Calculated properties

With HSE06, we obtain for potassium manganese zirconium sulfide (K2MnZr2S6) in C2/m, no. 12 a computed E_gap of 2.14 eV.